Sc2Au2Zn (P4/mbm)
functional: r²SCAN
L*: 78
CIELAB a*: -3
CIE 1976 b* coordinate: 3
chroma (C*_ab): 4

tetragonal Ta4Zn5 (I4/mmm, No. 139)
functional: r²SCAN
L*: 76
CIELAB a*: 0.00
CIE 1976 b* coordinate: 1
chroma (C*_ab): 1

orthorhombic Ag3Ga5 (Pmm2, No. 25)
functional: r²SCAN
L*: 94
CIELAB a*: 1
CIE 1976 b* coordinate: -1
chroma (C*_ab): 1

hexagonal Sr2CuAuAs2 (P-6m2, No. 187)
functional: r²SCAN
L*: 74
CIELAB a*: -4
CIE 1976 b* coordinate: 0.00
chroma (C*_ab): 4

CsYbAlSe3 (Cmcm)
functional: r2SCAN+rVV10
L*: 45
CIELAB a*: 1
CIE 1976 b* coordinate: -1
chroma (C*_ab): 2

Sr2Ir4ZnSb3 (P-4m2)
functional: r²SCAN
L*: 78
CIELAB a*: -1
CIE 1976 b* coordinate: 8
chroma (C*_ab): 8

orthorhombic HfSi (Cmcm, No. 63)
functional: r²SCAN
L*: 75
CIELAB a*: 3
CIE 1976 b* coordinate: 2
chroma (C*_ab): 3

orthorhombic Sc2IrAuGa4 (Amm2, No. 38)
functional: r²SCAN
L*: 77
CIELAB a*: 3
CIE 1976 b* coordinate: 2
chroma (C*_ab): 4

hexagonal Sc10Ge3As3 (P-62m, No. 189)
functional: r²SCAN
L*: 72
CIELAB a*: 2
CIE 1976 b* coordinate: -1
chroma (C*_ab): 2

Ti4Mn3Cu (P4/mmm)
functional: r²SCAN
L*: 78
CIELAB a*: -1
CIE 1976 b* coordinate: 1
chroma (C*_ab): 1

Y4Ir2In5 (P2/m)
functional: r²SCAN
L*: 80
CIELAB a*: 2
CIE 1976 b* coordinate: 10
chroma (C*_ab): 10

cubic Y3Mg3N (Fd-3m, No. 227)
functional: r²SCAN
L*: 74
CIELAB a*: 7
CIE 1976 b* coordinate: 1
chroma (C*_ab): 7

monoclinic MgAu2In (P2/m, No. 10)
functional: r²SCAN
L*: 93
CIELAB a*: 0.00
CIE 1976 b* coordinate: 0.00
chroma (C*_ab): 0.00

tetragonal YFe2Al2C (P4/mmm, No. 123)
functional: r²SCAN
L*: 72
CIELAB a*: 2
CIE 1976 b* coordinate: 2
chroma (C*_ab): 3

monoclinic HfTeSe (P2_1/m, No. 11)
functional: r2SCAN+rVV10
L*: 74
CIELAB a*: -5
CIE 1976 b* coordinate: 21
chroma (C*_ab): 21

cubic Sc4ON3 (Pm-3m, No. 221)
functional: r²SCAN
L*: 34
CIELAB a*: -3
CIE 1976 b* coordinate: -29
chroma (C*_ab): 29

Ti2GaAl6 (C2/m)
functional: r²SCAN
L*: 82
CIELAB a*: 0.00
CIE 1976 b* coordinate: 1
chroma (C*_ab): 1

tetragonal ScMg14Ag (P4/mmm, No. 123)
functional: r²SCAN
L*: 93
CIELAB a*: 0.00
CIE 1976 b* coordinate: 0.00
chroma (C*_ab): 0.00

trigonal CaAgGa2Al2 (P-3m1, No. 164)
functional: r²SCAN
L*: 82
CIELAB a*: -3
CIE 1976 b* coordinate: 0.00
chroma (C*_ab): 3

orthorhombic La3Mg3Al8 (Immm, No. 71)
functional: r²SCAN
L*: 82
CIELAB a*: 0.00
CIE 1976 b* coordinate: -2
chroma (C*_ab): 2

tetragonal SrMgPt2Ga (I-4m2, No. 119)
functional: r²SCAN
L*: 79
CIELAB a*: 2
CIE 1976 b* coordinate: 9
chroma (C*_ab): 9

monoclinic In7Ga2Bi2 (C2/m, No. 12)
functional: r²SCAN
L*: 93
CIELAB a*: 0.00
CIE 1976 b* coordinate: 0.00
chroma (C*_ab): 0.00

Mg14AgGa (Amm2)
functional: r²SCAN
L*: 96
CIELAB a*: 0.00
CIE 1976 b* coordinate: 1
chroma (C*_ab): 1

HfCo4Pd (F-43m)
functional: r²SCAN
L*: 80
CIELAB a*: 0.00
CIE 1976 b* coordinate: 3
chroma (C*_ab): 3

orthorhombic ZrNbP (Pnma, No. 62)
functional: r²SCAN
L*: 79
CIELAB a*: -1
CIE 1976 b* coordinate: 4
chroma (C*_ab): 4

MgCuAu2 (P4/mmm)
functional: r²SCAN
L*: 84
CIELAB a*: 5
CIE 1976 b* coordinate: 0.00
chroma (C*_ab): 5

cubic Sc12Pt6Bi (Im-3, No. 204)
functional: r²SCAN
L*: 76
CIELAB a*: -3
CIE 1976 b* coordinate: 4
chroma (C*_ab): 5

monoclinic MgTaPd4 (C2/m, No. 12)
functional: r²SCAN
L*: 78
CIELAB a*: 0.00
CIE 1976 b* coordinate: 1
chroma (C*_ab): 1

tetragonal Ca6InGa (I4/mmm, No. 139)
functional: r²SCAN
L*: 85
CIELAB a*: 1
CIE 1976 b* coordinate: 20
chroma (C*_ab): 20

Sc3Fe7B2 (R-3m)
functional: r²SCAN
L*: 79
CIELAB a*: 2
CIE 1976 b* coordinate: 3
chroma (C*_ab): 3

monoclinic Au6Sn2Ge (C2/m, No. 12)
functional: r²SCAN
L*: 87
CIELAB a*: 1
CIE 1976 b* coordinate: 3
chroma (C*_ab): 3

Y2NiCu3Ga4 (P-4m2)
functional: r²SCAN
L*: 78
CIELAB a*: 5
CIE 1976 b* coordinate: 7
chroma (C*_ab): 9